First-principles data

At the r2SCAN meta-GGA level, VRh (Cmmm) (+1.6% uniaxial strain along [001], other dimensions held) shows a mean density of states in a window of roughly ±0.2 eV centred on EF of 0.574 states/eV per atom, a Fermi velocity averaged over the Fermi surface of 3.029 10⁵ m/s, a ΔE vs. the undeformed cell of 4.091 meV atom⁻¹ and a uniaxial stress (+ tensile, − compressive) of 6.011 GPa.
According to mBEEF, TaMoW6 (P4/mmm) (remark: doubtful: the k-mesh, or the interpolation on it, may be too coarse) has a mean density of states in a window of roughly ±0.2 eV centred on EF of 0.380 states/eV per atom.